crystal, system, method, remark, result
post-reaction complex of the ligand exchange WH3F3 + BH3 → WH4F2 + BH2F in the gas phase, 2S+1 = 1, r2SCAN-D4//ωB97X-D3(BJ), not checked against measurements, enthalpy relative to the separated reactants at 298 K -114.6 kJ/mol
amorphous Ga-Zn oxide (Ga:Zn = 1:1), "Ga atom (bonded to 4 O; 1.83 Å from the defect) at an O vacancy (charge +2; the missing O was bonded to 3 Ga; nearest metals Ga at 1.8 Å, Ga at 2.2 Å, Ga at 2.5 Å, Zn at 2.9 Å and Zn at 3.8 Å)", LAK on r2SCAN geometries, such values missed their lab check; a learned potential made the glass; includes a lasting rearrangement of the glass, ⁷¹Ga QCC (C_Q) -14.9 MHz
rutile TiO2, "Ir atom occupying a Ti lattice site, net spin moment: 1 μB for charge 0, 0 μB for charge -1", HISS + one-dimensional multiphonon theory with HSE06 coupling, "depends on the cell's size; depends on where the coupling is taken; such values missed their lab check badly, and real capture can be far faster", "direct non-radiative multiphonon capture cross-section for electrons at room temperature, defect initially in charge state 0 7.4e-20 cm²"
V_O–2F complex near the Al2O3/4H-SiC(0001) interface, "0.8 Å into a-Al2O3 from interface 1, Al2O3/4H-SiC(0001) (Si face)", r²SCAN, one site in one model; a lower structure may be missing; includes a wider rearrangement of the stack; not checked against measurements, binding energy (positive if bound) relative to 2 separate atoms of interstitial F 2.8 Å into the amorphous Al2O3 (Fermi level at the VBM of 4H-SiC) 2.79 eV
clean m-ZrO2(-111), "C atom (bonded to 3 H and N; one of 2 alike) of intact adsorbed HNMe2, θ = 0.75 nm⁻²", HSE06 ΔSCF on r2SCAN+rVV10 geometries, not checked against measurements, C 1s CLS referenced to C bonded to 3 H and N in free HNMe2 molecule -0.16 eV
bare Pd(111) surface, "Cl atom (bonded to Hf) of intact adsorbed HfCl4, θ = 0.95 nm⁻²", r2SCAN on r2SCAN+rVV10 geometries, "a charge-transfer final state, so the main line may lie higher", Bader charge of Cl with the core hole (hole charge included) 0.04 e; adsorbate Bader electron gain in the core-hole state (overstates charge transfer) 0.69
"C-substituted InAlP2 (P-4m2, 6.25% of Al atoms replaced, dopant density 6.8×10²⁰ cm⁻³)", "chemically ordered alloy, supercell of neutral dopants, lattice constants from undoped r2SCAN, m dopant site, SOC not included", TASK on r2SCAN geometries, "not checked against measurements; another form is close in energy, and other methods may prefer it", calculated average energy above EV of the second-lowest minority-spin defect band in the gap 2.38 eV; calculated onset of the second-lowest minority-spin impurity band within the bandgap above E_VBM 2.19 eV; calculated top of the second-lowest minority-spin impurity band in the gap above the valence band edge 2.47 eV; filled fraction of the second-lowest in-gap impurity band (minority spin) 0.0 %; share of the second-lowest minority-spin impurity band in the gap residing on C 14 %; contribution of the neighbors of C to the second-lowest minority-spin impurity band in the gap 27 %
OH⁻-induced cleavage of the Si-C bond of SiF3-CH2NH2 in water (cluster model of an as-deposited or plasma-treated low-k film), "3 additional explicit water molecules, 1 M etchant, associative mechanism", DLPNO-CCSD(T)/CBS//B3LYP-D4 plus ωB97M-V/SMD solvation, this method missed its lab check, "reactant-complex free energy at 25 °C, referenced to the free reactants 32.6 kJ/mol; ΔG at 25 °C from the separated reactants to the first transition state (Si–O bond formation with hydrogen transfer) 43.7 kJ/mol; relative free energy ΔG of the adduct IM1 at 25 °C (separated reactants taken as zero) -62.0 kJ/mol; relative Gibbs energy of TS2 (Si-O formation and H transfer, 25 °C, separated reactants = 0) -11.5 kJ/mol; ΔG(separated reactants → adduct Int2) at 25 °C -47.2 kJ/mol; Gibbs energy of the third transition state relative to the separated reactants (Si-C breaking and H transfer, 25 °C) 52.3 kJ/mol"